First-principles data

hexagonal Pr2IrSi3(20-21) surface [P6/mmm]
functional: DFT-r2SCAN
work function: 3.73 eV